According to HSE06 ΔSCF on r²SCAN geometries, a Mg-on-Hf substitution adjacent to a Sc-on-Hf substitution (Mg_Hf–Sc_Hf) in ordered Hf0.5Zr0.5O2 [#7] (polar orthorhombic phase, Hf and Zr in alternate (001) planes, charge -1, atom: Sc with 7 O at 2.10 to 2.37 Å, part of the defect) (remark: such values missed their lab check, which had only other elements) has a core-level Sc 2p binding-energy shift (relative to Sc on Hf's site at charge -1) of 0.06 eV.

At the HSE06 ΔSCF on r²SCAN geometries level, F on O's site next to Mg on Sc's site in cubic Sc2O3 [Ia-3] (charge 0, on the Sc site with 6 O at 2.12 Å, atom: Sc with 5 O at 2.05 to 2.15 Å and 1 F at 2.17 Å, 2.2 Å from the defect) (remark: such values missed their lab check, which had only other elements) shows a core-level Sc 2p binding-energy shift (relative to the same site in the perfect crystal) of 0.24 eV and a core-level Sc 2p binding-energy shift (relative to the mean over Sc's sites in the perfect crystal) of 0.21 eV.

According to HSE06 ΔSCF on r²SCAN geometries, a Sc-on-Zr substitution adjacent to a Sc-on-Zr substitution (Sc_Zr–Sc_Zr) in m-ZrO2 (charge 0, atom: Sc with 7 O at 2.08 to 2.31 Å, part of the defect) (remark: such values missed their lab check, which had only other elements) has a core-level Sc 2p binding-energy shift (relative to Sc on Zr's site at charge -1) of 0.33 eV.